Calculated properties

When Pt2Au3 in #166 (-2% biaxial strain in the (0001) plane) is calculated with EAM (force field), the E(ε) − E(0) is 10.25 meV/atom and the ⟨σ∥⟩ (tension positive) is -4.457 GPa.